Computed values

According to transition-state theory on rev-vdW-DF2//r²SCAN+rVV10, the reaction MoO2Cl2 → MoO2Cl* + Cl* at a full inhibitor layer of (dimethylamino)dimethyl(octyl)silane (bound by SiMe2(nOct)(NMe2) → SiC12H28N* + ½ H2; 2.6 per nm²) on clean Mo(110) (1.54 nm² cell, gas at 10 Pa) (remark: not checked against measurements; from a constrained structure, not a true saddle; the adsorbed precursor is ionized, so this holds only at about one per cell; the inhibitors move aside, over an unknown barrier; the top may be a constrained point on the way into the layer; with estimated vibrations) has a log10 of the forward rate constant from the adsorbed state (s⁻¹) at 400 °C of -1.0.
At the transition-state theory on optB88-vdW//r²SCAN+rVV10 level, the reaction Mo(cht)(CO)3 → Mo(cht)(CO)2* + CO* (Mo(cht)(CO)3 = tricarbonyl(cycloheptatriene)molybdenum) at a full inhibitor layer of pyridine (bound by pyridine → C5H4N* + ½ H2; 4.5 per nm²) on clean TiN(100) (1.78 nm² cell, gas at 10 Pa) (remark: not checked against measurements; from a constrained structure, not a true saddle; its electronic state is in doubt; the final products' energy is unknown; with estimated vibrations) shows a log10(r_net / s⁻¹) per site at 150 °C, competing reactions neglected of -75.2, a log10(r_net / s⁻¹) per site at 250 °C, competing reactions neglected of -61.5 and a log10(r_net / s⁻¹) per site at 350 °C, competing reactions neglected of -52.1.
At the rev-vdW-DF2//r²SCAN+rVV10 level, the reaction [C8H17O3P]H* + MoCl5 → [C8H17O3P]MoCl4* + HCl at a full inhibitor layer of octylphosphonic acid (bound by OctPO3H2 + OH* → PC8H18O3* + H2O; 4.1 per nm²), less one molecule per cell, on amorphous SiO₂ with 4.1×10¹⁴ OH/cm² (1.45 nm² cell) (remark: not checked against measurements; from a constrained structure, not a true saddle; one patch of a glass that a learned potential made; the products lie above the transition state; the reference layer relaxed to a lower form; the slab has a lower form) shows an energy of the transition state with respect to the separated reactants of 0.65 eV.
At the optB88-vdW//r²SCAN+rVV10 level, the reaction Cl* + MoF6 → F* + MoF5Cl on chlorinated m-HfO₂(1̄11) (2.3 terminal Cl/nm², 6.9 bridging Cl/nm²) (1.31 nm² cell) (remark: not checked against measurements; includes the strain of a crowded layer) shows an adsorbed-product state energy with respect to the isolated reactants of -0.48 eV, a reaction energy from the separated reactants to the separated products of -0.03 eV and a desorption energy of the gaseous by-product of 0.46 eV.
At the optB88-vdW//r²SCAN+rVV10 level, Mo(C6H6)2 adsorbed on a full inhibitor layer of butanethiol (bound by BuSH → C4H9S* + ½ H2; 6.1 per nm²) on bare W(110) (1.48 nm² cell) (remark: not checked against measurements; a structure isn't fully relaxed) shows an adsorption energy for molecular (undissociated) adsorption, negative if favorable of -0.75 eV.
At the r²SCAN+rVV10 level, bis(cyclopentadienyl)ruthenium adsorbed on 4H-SiC(0001) slab with every top-layer silicon atom terminated by one OH group (0.98 nm² cell) (remark: not checked against measurements; on the hexagonally stacked one of this polytype's two terraces) shows an adsorption energy for molecular (undissociated) adsorption, negative if favorable of -0.57 eV.
At the transition-state theory on optB88-vdW//r²SCAN+rVV10 level, HfCl4 adsorbed on a full inhibitor layer of aniline (bound by aniline → C6H6N* + H*; 2.7 per nm²), less one molecule per cell, on bare noncrystalline Al₂O₃ (1.11 nm² cell) (remark: not checked against measurements; one patch of a glass that a learned potential made; with estimated vibrations) shows an Arrhenius activation energy of molecular desorption at 250 °C of 1.80 eV, a common logarithm of k_des in s⁻¹ for the molecularly adsorbed species leaving intact at 150 °C of -3.4, a common logarithm of k_des in s⁻¹ for the molecularly adsorbed species leaving intact at 250 °C of 0.7 and a common logarithm of k_des in s⁻¹ for the molecularly adsorbed species leaving intact at 350 °C of 3.5.
According to transition-state theory on r²SCAN+rVV10, the reaction O-H* + Ru(EtCp)2 → O-Ru(EtCp)* + EtCpH (Ru(EtCp)2 = bis(ethylcyclopentadienyl)ruthenium) at a full inhibitor layer of butanethiol (bound by BuSH + OH* → C4H9S* + H2O; 5.5 per nm²), less one molecule per cell, on ZnO(0001) (wurtzite, hydroxylated, bridging OH 5.6/nm²) (1.44 nm² cell, gas at 10 Pa) (remark: not checked against measurements; from a constrained structure, not a true saddle; the polar slab has an unscreened field; with estimated vibrations) has an Arrhenius activation energy of the reaction from the adsorbed state at 250 °C of 4.42 eV, a log10 of the first-order pre-exponential factor for reaction of the adsorbed species in s⁻¹ at 250 °C of 12.9, a log10 of the forward rate constant from the adsorbed state (s⁻¹) at 250 °C of -29.6 and a log10 of the fraction of impinging molecules that react at 250 °C of -43.3.
According to rev-vdW-DF2//r²SCAN+rVV10, the reaction [C4H9S]* + Ru(EtCp)2 → EtCp* + [C4H9S]Ru(EtCp) (Ru(EtCp)2 = bis(ethylcyclopentadienyl)ruthenium) at a full inhibitor layer of butanethiol (bound by BuSH → C4H9S* + ½ H2; 5.7 per nm²), less one molecule per cell, on Ru(0001)-(2×2)-O (0.25 ML, hcp sites) (1.76 nm² cell) (remark: not checked against measurements; an inhibitor lifts off the surface, over an unknown barrier; from a constrained structure, not a true saddle; the reference layer relaxed to a lower form) has an energy of the transition state with respect to the separated reactants of 4.70 eV and a ΔE‡ (from the adsorbed state) of 5.25 eV.
At the r²SCAN+rVV10 level, Mo(CO)6 adsorbed on Si(110), with one H on each top Si atom (1.25 nm² cell) shows a change in the surface-normal dipole moment per cell on adsorption, positive if its positive end is on the vacuum side of 0.03 e Å, a ZPE correction to E_ads of 0.01 eV and a ΔS_ads (harmonic, 250 °C, 1 bar) of -162 J/(mol K).
According to transition-state theory on r²SCAN+rVV10, the reaction Hf(NMe2)4 → C8H23HfN4* + H* (by C-H scission; Hf(NMe2)4 = tetrakis(dimethylamido)hafnium) at a full inhibitor layer of bis(dimethylamino)dimethylsilane (bound by SiMe2(NMe2)2 + H* → SiC4H12N* + C2H7N; 1.9 per nm²) on non-crystalline RuO₂ skin on Ru(0001) carrying 3.8 OH groups per nm² (native oxide of ruthenium, modelled) (1.57 nm² cell, gas at 10 Pa) (remark: not checked against measurements; one patch of a glass that a learned potential made; with estimated vibrations) has a log10 of the first-order pre-exponential factor for reaction of the adsorbed species in s⁻¹ at 250 °C of 13.1 and a log10 of the forward rate constant from the adsorbed state (s⁻¹) at 250 °C of 4.1.
According to transition-state theory on rev-vdW-DF2//r²SCAN+rVV10, the reaction C2H3O2* + H2 → AcOH + H* at a full inhibitor layer of acetic acid (bound by AcOH → C2H3O2* + ½ H2; 5.2 per nm²) on distorted cubic TaN(100), bare (1.54 nm² cell, gas at 10 Pa) (remark: r2SCAN+rVV10 missed its lab check on layers' densities and losses; a structure isn't fully relaxed; the ideal slab's distortion is peculiar to this cell; the top comes before the co-reactant splits) has a log10(r_net / s⁻¹) per site at 150 °C, competing reactions neglected of -24.1, a log10(r_net / s⁻¹) per site at 250 °C, competing reactions neglected of -17.9, a log10(r_net / s⁻¹) per site at 350 °C, competing reactions neglected of -13.8 and a log10(r_net / s⁻¹) per site at 450 °C, competing reactions neglected of -10.9.
According to r²SCAN+rVV10, the reaction N-H* + Cu(hfac)2 → N-Cu(hfac)* + Hhfac (Cu(hfac)2 = bis(hexafluoroacetylacetonato)copper) on amorphous Si3N4 with 4.3 NH2 and 4.3 NH per nm² (2.33 nm² cell) (remark: this method missed its lab check on barriers; a lower, reacted state exists; an unconfirmed saddle; its edge-sharing tetrahedra may be unusually reactive; one patch of a glass that a learned potential made; the saddle may be that of another motion; the slab has a lower form) has a ΔE‡ (from the adsorbed state) of 1.40 eV.
At the rev-vdW-DF2//r²SCAN+rVV10 level, tetrakis(dimethylamido)hafnium adsorbed on a full inhibitor layer of acetylacetone (enol) (bound by Hacac + OH* → C5H7O2* + H2O; 2.8 per nm²), less one molecule per cell, on wurtzite CoO(0001) with 5.7 bridging OH per nm² (a model of native cobalt oxide) (1.40 nm² cell) (remark: not checked against measurements; it binds more strongly between the inhibitors; this method nearly closes the oxide's gap) shows an adsorption energy for molecular (undissociated) adsorption, negative if favorable of -0.68 eV.
According to r²SCAN+rVV10, the reaction [C3H7O]* + HfCp(NMe2)3 → NMe2* + [C3H7O]Hf(C5H5)(NMe2)2 (HfCp(NMe2)3 = (cyclopentadienyl)tris(dimethylamido)hafnium) at a full inhibitor layer of isopropanol (bound by iPrOH → C3H7O* + ½ H2; 3.4 per nm²), less one molecule per cell, on bare Cu(111) (1.48 nm² cell) (remark: not checked against measurements; a lower path may exist) has an energy of the transition state with respect to the separated reactants of 0.52 eV and a ΔE‡ (from the adsorbed state) of 1.62 eV.
According to transition-state theory on HSE06-D3(BJ)//r²SCAN+rVV10, the reaction O-H* + MoCl5 → O-MoCl4* + HCl at a full inhibitor layer of bis(dimethylamino)dimethylsilane (bound by SiMe2(NMe2)2 + H* → SiC4H12N* + C2H7N; 2.0 per nm²) on Mo native oxide, modeled as a-MoO₃ with 4.1 OH/nm² (1.46 nm² cell, gas at 10 Pa) (remark: not checked against measurements; from a constrained structure, not a true saddle; its electronic state is in doubt; one patch of a glass that a learned potential made; with estimated vibrations) has a base-10 logarithm of the reverse rate coefficient in s⁻¹ at 400 °C of 11.5 and a log10 of the fraction of impinging molecules that react at 400 °C of -4.1.